First-principles data

| Formula | Space group | System | Method | Remark | Result |
|---|---|---|---|---|---|
| Sr2Cd(PO4)2 | R3 | - | HSE06 hybrid DFT | - | calculated Eg (direct) 4.96 eV; calculated Eg^SOC 4.82 eV |
| Y5AlTe4 | C2/m | (31-2) facet | r2SCAN meta-GGA | - | adsorption energy of intact NH3 (r²SCAN) -1.07 eV |
| Pt5Zn2AlSi7 | R3m | - | r2SCAN meta-GGA | - | theoretical density 9.12 g cm⁻³; formation energy with respect to competing phases 20 meV/atom; cohesive energy 5.05 eV atom⁻¹; D(EF) 0.28 per eV per atom |
| Hf6BiN2 | C222_1 | - | r2SCAN meta-GGA | - | weighted surface energy of the Wulff shape 1.38 J/m2; percentage area of the main crystallographic form in the equilibrium habit 51 %; equilibrium crystal shape (ECS) flatness 2.07; crystal elongation from the Wulff construction 1.06; sphericity of the equilibrium crystal shape 0.83; E_f of a 5 nm nanoparticle -0.754 eV atom⁻¹ |
| Ba2ZnSe3 | Pnma | neutral missing Zn atom, Zn-rich | r2SCAN+rVV10 | - | defect formation energy 3.07 eV |
| Hf4P3N2 | P63/mmc | - | r2SCAN meta-GGA | - | calculated bandgap 0.00 eV |
| TmAlO3 | Pnma | - | HSE06 hybrid DFT | 4f moments left out | magnetization M 0.00 μB per atom |
| CuMgBeAlS4 | P21/c | - | r2SCAN meta-GGA | - | ΔHf -1.13 eV atom⁻¹ |
| Cd5Al6O14 | Cmc21 | - | r2SCAN meta-GGA | - | bulk modulus 123 GPa |
| V3Cu4 | Fmmm | - | DFT (PBEsol) | - | theoretical density 8.03 g cm⁻³; formation energy with respect to competing phases 18 meV/atom; D(EF) 0.60 per eV per atom |
| ScHfZr3C4Sb | P63mc | - | r2SCAN meta-GGA | - | volume 14.9 Å3/atom |
| MgSn4Se5 | R-3m | - | r2SCAN+rVV10 | - | volume 25.7 Å3/atom |
| Cu3AuSn | P2_13 | - | r2SCAN meta-GGA | - | theoretical density 10.74 g cm⁻³; formation energy with respect to competing phases 176 meV/atom; cohesive energy 3.55 eV atom⁻¹; D(EF) 0.39 per eV per atom |
| Si2ON2 (disilicon dinitride oxide) | Ima2 | (100) facet | r2SCAN meta-GGA | - | specific surface energy 2.79 J/m2 |
| NiMn3Ge4O16 | Immm | - | r2SCAN+U | - | magnetization M 0.00 μB per atom |
| ScTaGe | P-62m | - | r2SCAN meta-GGA | - | magnetization M 0.00 μB per atom |
| LiLa2S3 | P-3m1 | - | r2SCAN meta-GGA | - | theoretical density 4.40 g cm⁻³; cohesive energy 5.23 eV atom⁻¹; D(EF) 0.282 per eV per atom |
| AcCuSb2 | I4/mmm | (112) facet | r2SCAN+rVV10 | - | work function Φ 3.71 eV |
| CsGe2SiAsP2 | C2/m | - | r2SCAN+rVV10 | - | modulus of elasticity in shear 17 GPa; tensile modulus 41 GPa |
| Rb4InHf3SbO12 | P3m1 | - | r2SCAN meta-GGA | - | calculated bandgap 3.76 eV |
| Sc3TaFe8 | P-4m2 | - | r2SCAN meta-GGA | - | bulk modulus 139 GPa |
| LaBi2Cu3O3Se3 | Pmmn | H in an interstitial position | the study of a defect in HSE06 (with r2SCAN's lattice and size correction) | - | donor ionisation energy EC − ED calculated with HSE06 0.63 eV; HSE06 acceptor ionisation energy of the defect, measured from the top of the valence band 1.21 eV; deepest defect level from the nearest band edge (HSE06) 0.63 eV; H⁺ interstitial formation energy at the valence band edge with respect to gas-phase H2 (HSE06 hybrid functional) 0.71 eV |
| LuRh2B2 | I4/mmm | - | r2SCAN meta-GGA | - | bulk modulus 153 GPa |
| Na6Mg(SO4)4 | C2 | - | r2SCAN+rVV10 | - | ΔHf -2.03 eV atom⁻¹ |